Formula & Symmetry & Case & lab value & Theory & Remark & Formation enthalpy [eV/atom] \\
\hline
HgPbS₂ & R3m & - & - & PBE & doubtful: it includes the strain energy of another functional's geometry & -0.4 \\
ZnMg₃O₄ & Pm3̄m & - & - & r2SCAN & doubtful: it includes the strain energy of another functional's geometry & -2.6 \\
pyrite-type NiAs₂ & Pa3̄ & - & - & r2SCAN & doubtful: it includes the strain energy of another functional's geometry & -0.3 \\
K₂PNO₆ & Pm & - & - & PBEsol & - & -1.6 \\
VPbNAs & P3m1 & - & - & r2SCAN & doubtful: it includes the strain energy of another functional's geometry & -0.3 \\
rocksalt GaP & Fm3̄m & - & GaP (F-43m): formation enthalpy = -24 kcal/mol (298 K) & r2SCAN & - & 0.0 \\
In₂SbAs & Cm & ordered Cm structure & - & PBEsol & - & -0.1 \\
SnSi₉ & I4̄m2 & - & - & LAK & - & 0.1 \\
ZrNbSr₂O₆ & I4/m & - & - & MACE-MPA-0 (machine-learned potential) & - & -3.1 \\
Zr₂SrBaO₆ & Amm2 & - & - & LAK & doubtful: it includes the strain energy of another functional's geometry & -3.6 \\
WZrLi₂O₆ & R3 & - & - & PBE & - & -2.6 \\
Sr2ZrTiO6 & P4mm & - & - & LDA & doubtful: it includes the strain energy of another functional's geometry & -3.6 \\
Cu₃Se₂Te & P3m1 & - & - & SevenNet-l3i5 (machine-learned potential) & - & -0.1 \\
InF₃ & R3̄c & input structure in space group R3̄c & formation enthalpy = -1189.9 kJ/mol (298 K) & LAK & doubtful: it includes the strain energy of another functional's geometry & -3.0 \\
AlTi₄GeC₂ & P6̄m2 & - & - & PBEsol & doubtful: it includes the strain energy of another functional's geometry & -0.8 \\
CuAuSb & P4/nmm & - & - & PET-OMat-S (machine-learned potential) & - & 0.0 \\
Ni₄ScLuO₈ & C2/m & - & - & PBEsol & - & -1.8 \\
SnS₂ & I4/m & - & SnS2 (P-3m1): formation enthalpy = -0.578 eV/atom (298 K) & PBE+D3(BJ) & - & -0.4 \\
Al₂YLaO₆ & Imm2 & - & - & PBE & - & -3.3 \\
TiSnPb₂O₆ & P4mm & - & - & PBEsol & doubtful: it includes the strain energy of another functional's geometry & -1.9 \\
WTi₂Hf₃N₆ & Pm & - & - & LDA & doubtful: it includes the strain energy of another functional's geometry & -1.8 \\
SrSnTe3 & P63/mmc & - & - & PBEsol & - & -0.5 \\
SnNbTe₄ & P3̄m1 & - & - & PBE+D3(BJ) & - & -0.2 \\
TiAl₂SrO₆ & P4/mmm & - & - & PBEsol & - & -2.7 \\
Ti₃Zr₃Hf₂Si₈ & Pmm2 & - & - & r2SCAN & - & -0.5 \\
Ti₂NdCsO₆ & P4/mmm & - & - & PBE & - & -2.9 \\
PdFeMn₆ & Pm3̄ & - & - & PBEsol & not the ground state; doubtful: it includes the strain energy of another functional's geometry & 0.2 \\
NbHfCaSrO₆ & I4̄ & - & - & MACE-MPA-0 (machine-learned potential) & - & -3.2 \\
Hf₃SiO₈ & Cmmm & - & - & MACE-MPA-0 (machine-learned potential) & - & -3.4 \\
HfTaCSn & Pmm2 & - & - & PBE & - & 0.6 \\
Ge2BiSb3Te8 & C222 & - & - & PBE & - & 0.0 \\
HgMg₂Li & Fm3̄m & - & - & PBE+D3(BJ) & - & -0.3 \\